Computed values

Task: estimate the r²SCAN-D4//ωB97X-D3(BJ) result for the gas-phase ion-pair formation e⁻ + MoMeF5 → MoMeF4⁺ + F⁻ + e⁻ (remark: not checked against measurements; a ground state's spin is unsure).
Answer: thermochemical threshold energy at 0 K 9.32 eV

Task: estimate the HISS result for V_O with added F near the a-Al2O3/a-InGaZnO4 interface (5.1 Å into the amorphous Al2O3 from interface 1) (remark: one site in one model; a nearby site is lower; a lower state of another sort isn't counted; a lower structure may be missing; not checked against measurements).
Answer: passivation reaction energy (negative if exothermic) exchanging atoms with F2 molecules (Fermi level at mid-gap of amorphous InGaZnO4) -4.31 eV and passivation reaction energy (negative if exothermic) from HF, releasing 1/2 H2 (Fermi level at mid-gap of amorphous InGaZnO4) -1.27 eV